Computed values

| Crystal | Case | Functional | Remark | Result |
|---|---|---|---|---|
| otherwise bare Si(001)-2×1 with a single-atomic-layer Ge termination | reaction GeH2* → GeH* + H* (decomposition of an adsorbed fragment; the group's H moves to a surface Ge atom that is bonded to its site) bridging neighbouring atoms of two dimers in one row (Ge and Ge), 2.36 nm² surface cell | rev-vdW-DF2//r²SCAN+rVV10 | r2SCAN+rVV10 missed its lab check on barriers; a lower path may exist; the reference surface relaxed to a lower form | activation energy E$_{a}$ 0.95 eV; E$_{a}$,rev 0.97 eV |
| amorphous SiO$_{2}$ (4.1 OH/nm²) | etch step (*O)2Si(OH)2 + HF(g) → (*O)SiF(OH)2 + *OH (HF breaking the Si-O back bond), initial Si site coordination: 4 O at 1.60/1.63/1.64/1.64 Å, A$_{cell}$ = 1.45 nm² | ωB97M-V//r²SCAN+rVV10 with a CCSD(T) cluster correction | r2SCAN+rVV10 missed its lab check on barriers; one patch of a glass that a learned potential made; one site of one small amorphous model; the surface is metastable, as it has a lower form | forward activation barrier starting from the adsorbed reactant 1.20 eV; E$_{TS}$ relative to the separated reactants 0.59 eV |